single Nb adatom at a square-microfacet (A-type) step on the Cu(111) surface
functional: transition-state theory on r2SCAN+rVV10
remark: this method missed its lab check on barriers; the adatom is metastable, as it's lower once it enters or rearranges the surface; the prefactor is assumed, and may be tenfold off
exchange rate per path for step descent at 25 °C: 1.2e+08 s⁻¹
exchange rate per path for step descent at 100 °C: 8e+08 s⁻¹
exchange rate per path for step descent at 250 °C: 7.1e+09 s⁻¹
exchange rate per path for step descent at 400 °C: 2.4e+10 s⁻¹

Ti2N [P42/mnm], dissolved In, rich limits set by the pure elements or spontaneous vacancies, ignoring other compounds
functional: PBEsol on r2SCAN geometries
remark: the same calculation in r2SCAN missed its lab check; this route is in doubt
equilibrium activation energy Q for diffusion via Ti vacancies in the Ti-rich limit, measured from its lowest-energy site: 5.44 eV
Q (V_Ti mechanism, equilibrium, N-rich, from the most stable site): 3.23 eV

iridium oxide [P4_2/mnm, tetragonal], Bi-on-Ir substitution
functional: r²SCAN
remark: not checked against measurements
defect formation energy of dissolved Bi, chemical potentials fixed by bulk Bi and bulk Ir: 0.95 eV

otherwise clean InP(111)A-2x2, reaction Cl* → Cl(g) (desorption of a radical) at a surface In atom, adjacent to a bare phosphorus site, in-plane cell area 1.80 nm²
functional: RPBE//r2SCAN+rVV10
remark: not checked against measurements
E$_{des}$: 2.49 eV

amorphous SiO$_2$ with 4.1 F/nm², ligand transfer F* + Zn(CH3)2 → CH3* + ZnF(CH3), which hands CH3 to a top Si atom (originally bonded to 3 O and 1 F), in-plane supercell area: 1.45 nm2
functional: ωB97M-V//r2SCAN+rVV10
remark: r2SCAN+rVV10 missed its lab check on barriers; one patch of a glass that a learned potential made; the surface is metastable, as it has a lower form
ΔE‡ relative to the adsorbed state: 1.54 eV
ΔE$_{TS}$ (relative to the separated reactants): 1.14 eV
energy barrier of the back reaction from the adsorbed products: 1.31 eV
overall activation energy with desorption included, taken as the largest climb from any state to a later one: 1.54 eV

gaseous MoO2(Me-amd), name: (N,N'-dimethylacetamidinato)dioxomolybdenum
functional: binary-encounter-Bethe (BEB) theory on G0W0 levels//ωB97X-D3(BJ)
remark: not checked against measurements
total electron impact ionisation cross-section at 8 eV: 0.0208 Å²
total electron impact ionisation cross-section at 10 eV: 0.304 Å²
total electron impact ionisation cross-section at 12 eV: 1.07 Å²
total electron impact ionisation cross-section at 15 eV: 3.20 Å²
total electron impact ionisation cross-section at 20 eV: 7.94 Å²
total electron impact ionisation cross-section at 30 eV: 15.0 Å²

one boron atom on suspended defect-free monolayer 1H-WSe$_2$
functional: RPBE-D3(0) on r2SCAN+rVV10 geometries
remark: r2SCAN+rVV10 missed the one such barrier measured; bonds of the sheet break open; a lower site may be missing; the top is no saddle, but the path's highest minimum; only between two bound sites, not for getting free; partly strain, at r2SCAN+rVV10's lattice constant
barrier to pass through the sheet from its deepest site: 0.99 eV

amorphous gallium zinc oxide with an atomic Ga:Zn ratio of 1:5, Ga atom (neighbours O at 1.82, 1.82, 1.83 and 1.93 Å; nearest metal Zn at 3.04 Å; 2.48 Å from the defect) at interstitial H (charge +1; as a hydroxyl; nearest metals Ga at 2.5 Å, Zn at 2.6 Å, Zn at 2.9 Å, Zn at 2.9 Å and Zn at 3.0 Å)
functional: LAK ΔSCF on r2SCAN geometries
remark: not checked against measurements; a learned potential made the glass; without the cell's charged background, about 0.2 eV higher per unit of positive charge
Ga 2p core-level binding energy shift relative to the Ga average in the defect-free film: 0.66 eV

bare (10$\bar{1}$0)-oriented AlN surface, ordered monolayer of the carboxylic acid C13H10O2 (R-COOH → RCOO* + H*, R = biphenyl-4-yl, H* on a surface anion), surface density 2.59 molecules per nm², 2 in each cell
functional: rev-vdW-DF2
remark: this kind of calculation missed its lab check; such tilts were far too large
average inclination of the tails to the substrate normal: 59 degrees

bilayer of H-MoSTe (S-Mo-Te from the bottom) in AbA BcB stacking, bottom-up stacking notation, uppercase anions
functional: optB86b-vdW
remark: not checked against measurements; rough, as the gap is nearly or fully closed
electrostatic potential jump from the vacuum below to the vacuum above: 2539.5 mV
rigid-layer shear (C) mode frequency: 20.1 1/cm
rigid-layer breathing mode frequency: 30.3 1/cm

interstitial O$_2$ in low-density a-InGaZnO$_4$ (5.24 g/cm³), mean of void-adjacent sites
functional: HSE06 (relaxed in HSE06) + transition-state theory with r2SCAN prefactors
remark: a learned potential made the glass; not checked against measurements; only 4 of 8 sites gave a value; it may sooner change its charge at most sites; a lower hop is often missed; one hop doesn't show how mobile it is
log10 of the lowest-energy-barrier O$_2$ hop rate per second at 100 °C (charge 0): -16.5
log10 of the lowest-energy-barrier O$_2$ hop rate per second at 250 °C (charge 0): -8.7
log10 of the lowest-energy-barrier O$_2$ hop rate per second at 400 °C (charge 0): -4.4

amorphous indium gallium oxide with an atomic In:Ga ratio of 3:1, O atom (bonded to 3 In and 1 Ga at 1.93 to 2.29 Å), quenched, defect-free, sample ID 5
functional: LAK on r2SCAN geometries
remark: such values missed their lab check; a learned potential made the glass
¹⁷O quadrupolar coupling constant C_Q: 1.66 MHz